Calculated properties

Formula; Space group; System; Functional; Remark; Result
tetragonal Sn8Ba13Si6As22; I-42m; La_Ba defect, lattice site 16j, frac. coords. 0.13 0.37 0.58, grown under conditions where the defect forms most readily; r²SCAN+rVV10 with HSE06 band edges; further charges may be stable; "energy of formation for net charge +1 with the electron chemical potential at the VBM 0.07 eV; energy of formation for net charge -1 with the electron chemical potential at the VBM 2.14 eV"
spurrite (Ca5Si2O11C); -; V_Ca defect, Wyckoff site 4e at 0.33, 0.01, 0.13, growth conditions giving the lowest defect formation energy; r²SCAN with HSE06 band edges; further charges may be stable; "energy of formation for net charge -1 with the electron chemical potential at the VBM 4.31 eV; energy of formation for net charge -2 with the electron chemical potential at the VBM 6.09 eV"
monoclinic Ba2CaB2O6; C2/m; V_B defect, growth conditions giving the lowest defect formation energy; r²SCAN with HSE06 band edges; further charges may be stable; midgap formation energy 2.05 eV
orthorhombic Ag2GeTe2Se(100) surface; Cmc2_1; Te termination above Ag, from the bulk band edges; r²SCAN+rVV10; -; EA 4.8 eV
rutile SnO2; -; (H_i–V_Sn) defect complex; r2SCAN; "v_Sn–H_i can rearrange into a lower defect; v_Sn can rearrange into a lower defect"; binding energy E_b (positive if bound) for V_Sn (q = -3) + H_i (q = +1) ⇌ (V_Sn–H_i) (q = -2) 3.00 eV
perovskite ScYO3; -; Mn_Sc defect; r²SCAN with HSE06 band edges; further charges may be stable; "number of unpaired spins in charge state +1 3; number of unpaired spins in charge state 0 4; number of unpaired spins in charge state -1 5"
cubic Ru2FeTa(110) surface; Fm-3m; Ru2FeTa termination above Ru2FeTa; r2SCAN; -; "magnetic moment within the atomic spheres of the uppermost Fe atoms 3.42 Bohr magnetons; magnetic moment within the atomic spheres of the uppermost Ru atoms 0.57 Bohr magnetons"
monoclinic InRb6P3S14; C2/c; V_Rb defect, Wyckoff position 8f (0.09, 0.12, 0.09), at the chemical potential limit most favorable to the defect; r²SCAN+rVV10 with HSE06 band edges; further charges may be stable; midgap formation energy 0.05 eV
vacancy-ordered double perovskite PdRb2Cl6(111) surface; Fm-3m; RbCl3 termination above Pd; r²SCAN+rVV10; -; surface energy 0.2 J m-2
orthorhombic GaFeGe; Fddd; Ga–Ge antisite pair, charge: 0; r2SCAN; -; close anti-site pair energy -0.02 eV
orthorhombic MgBa2As2; Cmc2_1; O_As defect, on the 4a site, fractional coordinates 0, 0.17, 0.71; HSE06; -; "(0/+1) thermodynamic transition level above the valence band edge 1.33 eV; (0/+1) thermodynamic transition level below the conduction band edge 0.14 eV"
In3AlO6; R-3; F on O's site, site 18f at 0.02 0.2 0.4, in the growth that favours it most; r²SCAN with HSE06 band edges; further charges may be stable; "energy of formation for net charge +1 with the electron chemical potential at the VBM -2.77 eV; energy of formation for net charge 0 with the electron chemical potential at the VBM 0.53 eV"
KAgHfTe2Se; P21/m; Te on Se's site, in the growth that favours it most; r²SCAN+rVV10 with HSE06 band edges; -; energy of formation for net charge 0 with the electron chemical potential at the VBM 0.19 eV
orthorhombic AlYSr2Te5; Cmc2_1; Zr_Y defect; r²SCAN+rVV10 with HSE06 band edges; further charges may be stable; spectral width of the emission at room temperature (h⁺ capture, initial q = 0) 0.26 eV
tetragonal Sn4CoFe(101) surface; I422; Sn termination above Co; r2SCAN; -; WF 4.2 eV
rhombohedral InY3O6; R-3; H_i defect, growth conditions giving the lowest defect formation energy; r²SCAN with HSE06 band edges; -; "energy of formation for net charge +1 with the electron chemical potential at the VBM -1.72 eV; energy of formation for net charge -1 with the electron chemical potential at the VBM 5.49 eV"
Ga2SiS; I-42d; S vacancy, in the growth that favours it most; r²SCAN with HSE06 band edges; further charges may be stable; "energy of formation for net charge +2 with the electron chemical potential at the VBM 0.69 eV; energy of formation for net charge +1 with the electron chemical potential at the VBM 1.45 eV; energy of formation for net charge 0 with the electron chemical potential at the VBM 1.85 eV; energy of formation for net charge -1 with the electron chemical potential at the VBM 3.27 eV; energy of formation for net charge -2 with the electron chemical potential at the VBM 4.38 eV"
monoclinic CuAsO4; C2/m; N_O defect, Wyckoff site 4i, x = 0.44, y = 0, z = 0.14; r²SCAN+rVV10 with HSE06 band edges; further charges may be stable; "(+1/+2) thermodynamic transition level above the valence band edge 1.25 eV; (+1/+2) thermodynamic transition level below the conduction band edge 0.90 eV"
sapphire (Al2O3); -; (Si_Al–Hf_Al) defect complex; r2SCAN; -; "binding energy E_b (positive if bound) for Hf_Al (q = +1) + Si_Al (q = +1) ⇌ (Hf_Al–Si_Al) (q = +2) -0.37 eV; binding energy E_b (positive if bound) for Hf_Al (q = +1) + Si_Al (q = -1) ⇌ (Hf_Al–Si_Al) (q = 0) 2.87 eV; binding energy E_b (positive if bound) for Hf_Al (q = -1) + Si_Al (q = -1) ⇌ (Hf_Al–Si_Al) (q = -2) 2.26 eV"
orthorhombic Bi2ZnSr2(011) surface; Ibam; Bi termination above Sr; r²SCAN+rVV10; -; surface energy 0.7 J m-2
hexagonal Ga3PtSr2(0001) surface; P-6m2; Sr termination above PtGa and, on the other side, 2 Ga termination above Sr; r2SCAN; -; "γ_avg 0.94 J m-2; directionally averaged mean tensile surface stress f -1.1 N/m"
tetragonal Pd2La2AsPO2(100) surface; P4mm; LaPdPO termination above LaPdAsO; r2SCAN; -; WF 3.6 eV
hexagonal BeO; P6_3mc; Zr_i diffusion, wurtzite, doubly positive; r2SCAN; If the spin changes on the way, to 2 unpaired electrons, the barrier in r2SCAN could be as low as 1.98 eV; "migration energy for two-dimensional diffusion in the (0 0 1) plane 2.15 eV; activation barrier for 3D migration (upper bound) 2.54 eV"
orthorhombic Ga2S3; Imm2; H_i defect; HSE06; -; "(-1/+1) thermodynamic transition level above the valence band edge 1.95 eV; (-1/+1) thermodynamic transition level below the conduction band edge 0.64 eV"
monoclinic Bi2O2Se(110) surface; C2/c; Se termination above Bi, from the bulk band edges; HSE06; -; EA 3.7 eV
Bi2GeSe4; R-3m; (0001) surface, ending in Se over Bi; r²SCAN+rVV10; -; outward displacement of the outermost Se atoms relative to the slab centre 0.00 Å
beta-Cs2SO4; -; Cl_O defect, 4c site (0.44, 0.25, 0.59), most favorable growth conditions for this defect; r²SCAN with HSE06 band edges; -; "energy of formation for net charge +1 with the electron chemical potential at the VBM -1.06 eV; energy of formation for net charge 0 with the electron chemical potential at the VBM 2.03 eV; energy of formation for net charge -1 with the electron chemical potential at the VBM 5.64 eV"
tetragonal NaCsTe; P4/nmm; Na_Cs defect; r²SCAN+rVV10 with HSE06 band edges; -; "ZPL energy for electron capture by the +1 charge state 2.69 eV; reorganisation energy λ for electron capture by a centre of charge +1 0.52 eV; mean phonon energy E_ph for capture of an electron by the +1 charge state 13 meV; Huang–Rhys factor S (lower bound, electron capture, q = +1) 38.5; configuration-coordinate crossing-point barrier for electron capture by the +1 charge state 2.29 eV; photoluminescence peak energy for radiative recombination of a conduction-band electron with the defect in charge state +1 2.17 eV"
monoclinic GaAgSeS(010) surface; Cc; S termination above Ga; r2SCAN; -; surface energy 0.4 J m-2
αII-VO5P; -; Va_O defect, Wyckoff position 2c at (0.25, 0.25, 0.75); r²SCAN+rVV10 with HSE06 band edges; further charges may be stable; "ZPL energy for electron capture by the +2 charge state 1.72 eV; reorganisation energy λ for electron capture by a centre of charge +2 0.30 eV; mean phonon energy E_ph for capture of an electron by the +2 charge state 101 meV; configuration-coordinate crossing-point barrier for electron capture by the +2 charge state 1.70 eV; photoluminescence peak energy for radiative recombination of a conduction-band electron with the defect in charge state +2 1.42 eV; emission FWHM at room temperature for electron capture in charge state +2 0.42 eV"
orthorhombic Cu6BaGe2S8; Pbcm; La_Ba defect, growth conditions giving the lowest defect formation energy; r²SCAN with HSE06 band edges; further charges may be stable; "energy of formation for net charge +1 with the electron chemical potential at the VBM -0.17 eV; energy of formation for net charge 0 with the electron chemical potential at the VBM 1.57 eV; energy of formation for net charge -1 with the electron chemical potential at the VBM 3.13 eV"
monoclinic GdLa15O24(110) surface; C2; LaO2 termination above La3O4 and, on the other side, O termination above LaO; r2SCAN; -; "γ_avg 0.92 J m-2; energy of filled surface states above the top of the valence band 0.35 eV; energy separation of unfilled surface states below the conduction-band bottom 0.47 eV; directionally averaged mean tensile surface stress f 0.3 N/m"